Simulation summary

- TlTeS [#4]: r2SCAN+rVV10 density 6.37 g/cm³, energy above competing phases 100 meV/atom, cohesive energy 2.77 eV/atom
- Bi2O2(C4O4) [C2/m]: DFT-r2SCAN density 5.52 g/cm³, energy above competing phases 260 meV/atom, cohesive energy 5.21 eV/atom
- KZnAs [#194]: DFT-r2SCAN density 3.79 g/cm³, energy above competing phases -103 meV/atom, cohesive energy 2.34 eV/atom
- Sc3GaO [#221]: DFT-r2SCAN density 4.49 g/cm³, energy above competing phases -27 meV/atom, cohesive energy 5.19 eV/atom, states at Fermi level 0.58 per eV per atom